Simulation summary

## AlH(N(CH3)2)2(ads) on RuAl(110) with Al/Ru surface termination
detailed balance with unit sticking on RPBE//rev-vdW-DF2 results
remark: the same calculation in rev-vdW-DF2 missed its lab check on binding energies
log10 of the desorption rate constant in s⁻¹ (200 °C): 0.6
log10 of the desorption rate constant in s⁻¹ (300 °C): 3.9
log10 of the desorption rate constant in s⁻¹ (400 °C): 6.2